DFT results

When Heusler HfPd2Sn(110) (thickness t = 4.6 Å) is calculated with DFT-PBEsol, the surface energy is 1.4 J/m2.

When trigonal Cd2HgS3(11-20) (P3m1) (thickness t = 6.2 Å) is calculated with PBE0@PBE, the calculated smallest direct gap is 2.994 eV.

We ran DFT-PBEsol on gold replacing cobalt (next to 6 Co and 6 Ru) in rhombohedral Ru2IrCo2 (R3m) (7.14% Au doping) and found that its lattice constant a is 2.629 Å, its lattice constant c is 31.59 Å, its mean distance from the doped site to its 12 nearest neighbours is 2.692 Å and its change in volume per atom is 1.493 %.

We ran BEEF-vdW on a sheet of GeAsSe and found that its electron affinity is 4.3 eV.

We ran hybrid DFT (HSE06) on tetragonal SrPd4Bi2(100) (P42/mnm) (thickness t = 12.3 Å) (remark: doubtful: it includes the strain energy of another functional's geometry) and found that its surface energy is 0.7 J/m2.

When iron replacing gallium (site 3 of 5) in monoclinic Ga5AlAs3Sb3 (Pm) (1 out of 10) is calculated with DFT-PBEsol, the lattice constant a is 7.170 Å, the lattice constant b is 4.138 Å, the lattice constant c is 10.27 Å, the mean distance from the doped site to its 4 nearest neighbours is 2.459 Å and the change in volume per atom is -1.375 %.

We ran EAM (force field) on hexagonal Ti2PtAgAl2 (P-6m2) (remark: without LO-TO splitting) and found that its top optical phonon is 289 cm-1.

We ran PET-OMat-S (machine-learned potential) on silicon replacing antimony (site 1 of 3) in orthorhombic Sr2Ni3AuSb4 (C222) (1 out of 12) and found that its substitution energy is 0.2 eV.

We ran DFT (r2SCAN) on tetragonal Co5GeSi4(110) (P4/m) (thickness t = 18.1 Å) and found that its density of states within about 0.2 eV of the Fermi level is 0.423 states/eV per atom.

When cubic Ni8N(111) (Fm-3m) (thickness t = 16.4 Å) is calculated with DFT-PBEsol, the calculated band gap is 0.0 eV.

We ran DFT (r2SCAN) on the (0001) surface of TaCo3 (P63/mmc) (4.1 Å film) and found that its density of states within about 0.2 eV of the Fermi level is 0.758 states/eV per atom, its spin polarisation near the Fermi level is -63.19 % and its largest spin moment on one atom is 1.294 μB.

When a neutral B interstitial in TaAl2C2 (P63/mmc) (40-atom cell, from the pure elements) is calculated with PET-MAD-S 1.6 (machine-learned potential), the defect formation energy is 1.2 eV.

When the (10-10) surface of Ni5Si (P-62m) (7.3 Å film) is calculated with DFT-PBEsol, the density of states within about 0.2 eV of the Fermi level is 1.833 states/eV per atom.

We ran DFT (r2SCAN) on the (10-10) surface of Ta2AgAl3 (P63/mmc) (13.4 Å film) and found that its mean distance to the nearest neighbour is 2.619 Å, its distance between the film's outermost nuclei is 12.57 Å and its shortest distance between two atoms is 2.375 Å.

We ran DFT (r2SCAN) on yttrium replacing scandium in monoclinic ScInGaN3 (Cc) (1 out of 6) and found that its lattice constant a is 10.34 Å, its lattice constant b is 5.958 Å, its lattice constant c is 5.383 Å, its mean distance from the doped site to its 4 nearest neighbours is 2.237 Å and its change in volume per atom is 1.301 %.

When the neutral yttrium self-interstitial in hexagonal YScCSe (P63mc) (simulation box of 32 atoms) is calculated with hybrid DFT (HSE06), the density of states within about 0.4 eV of the Fermi level is 0.227 states/eV per atom.

When tetragonal Ba2LaRuS2O4 (I4/mmm) is calculated with DFT-PBEsol (remark: not the ground state; doubtful: the cell and its end members may not have kept one structure), the energy of mixing from Ba2LaRuO6 and Ba2LaRuS6 in the Fm-3m structure is 112.9 meV/atom.

When tetragonal Au5CuBi4(110) (I4) (thickness t = 18.2 Å) is calculated with HISS, the work function is 4.4 eV.

When orthorhombic calcium metagermanate perovskite(100) (thickness t = 5.3 Å) is calculated with DFT (r2SCAN), the calculated band gap is 3.1 eV.

When trigonal CV2 (P-3m1) is calculated with PBEsol+DMFT, the largest lasting moment of a d shell in the paramagnet is 0.115 μB and the largest instantaneous moment of a d shell is 1.779 μB.

When monoclinic W3Mo4(110) (C2/m) (thickness t = 12.9 Å) is calculated with DFT (r2SCAN), the density of states within about 0.2 eV of the Fermi level is 0.626 states/eV per atom.

We ran DFT (r2SCAN) on monoclinic Li6P2Te7Se (Pm) and found that its energy of formation is -0.6 eV/atom.

When ZrNbSn2S8 (Pm) is calculated with r2SCAN+D3(BJ), the lattice constant a is 6.427 Å, the lattice constant b is 3.607 Å and the lattice constant c is 11.73 Å.

When hexagonal CaHSBr(11-20) (P63mc) (thickness t = 6.5 Å) is calculated with r2SCAN+SOC, the ionization energy is 6.2 eV.

We ran WC on tetragonal Zr2RuPd(110) (P4/mmm) (thickness t = 4.6 Å) and found that its density of states within about 0.2 eV of the Fermi level is 0.703 states/eV per atom.

When tetragonal BaCuPS4(100) (I-4) (thickness t = 6.8 Å) is calculated with DFT (r2SCAN), the ionization energy is 5.3 eV.

When LiAgAl2S4 (I-4) is calculated with DFT (r2SCAN), the volume is 21 Å³/atom.

When Ti substituting for Ta in TaB (Cmcm) (1 in 14) is calculated with HISS+SOC, the density of states within about 0.4 eV of the Fermi level is 0.131 states/eV per atom.

When the (010) surface of CaMnF6 (C2/m) (8.6 Å film) is calculated with DFT (r2SCAN), the largest spin moment on one atom is 2.549 μB.

We ran hybrid DFT (HSE06) on monoclinic Hf3ZrNi4Ga2BiSb (C2) and found that its volume is 18 Å³/atom.

When Sn substituting for As (site 2 of 5) in In4Al3P2As5 (P1) (1 in 10) is calculated with PET-MAD-S 1.6 (machine-learned potential), the substitution energy is 1.9 eV.

When trigonal Li2TiN2 (P-3m1) is calculated with DFT (r2SCAN), the energy of formation is -1.2 eV/atom.